When a (103) slab of tetragonal Cu₄MnSe₄ (I4̄2m) is calculated with r²SCAN, the work function is 5.6 eV.
We ran r²SCAN on a (001) slab of orthorhombic LaPt₂Si (Cmcm) and found that its work function is 3.5 eV.
We ran r²SCAN on a (111) slab of cubic Mg₄P₆Rh₇ (Im3̄m) and found that its work function is 4.4 eV.
We ran r²SCAN on a (105) slab of tetragonal Ti₃Zn₂ (I4/mmm) and found that its work function is 4.3 eV.
When a (110) slab of tetragonal AlMn₂ (I4/mmm) is calculated with r²SCAN, the work function is 4.5 eV.
We ran PBEsol on a (001) slab of monoclinic Ni₃Sn₄ (C2/m) (no spin) and found that its work function is 4.4 eV.
When a (101̄1) slab of hexagonal Si₃Ti₃V₂ (P6₃/mcm) is calculated with r²SCAN, the work function is 3.7 eV.
We ran r²SCAN on the (11-23) surface of NiAs-type MnSb (P63/mmc) and found that its work function is 4.4 eV.
When a (001) slab of tetragonal PdTa (P4/nmm) is calculated with r²SCAN, the work function is 4.9 eV.
When the (110) surface of HfNb2Mo (F-43m) is calculated with r²SCAN, the work function is 4.4 eV.
We ran r²SCAN on a (111) slab of MAB phase manganese aluminium boride and found that its work function is 4.8 eV.
When a (301) slab of tetragonal Hf₂Ni (I4/mcm) (no spin) is calculated with r²SCAN, the work function is 3.8 eV.